formula & space group & method & remark & energy of mixing from BiVO4 and SbVO4 in the I41/a structure [meV/atom] \\
\hline
BiO8SbV2 & I-4 & DFT (LDA) & doubtful: the cell and its end members may not have kept one structure & 2.908 \\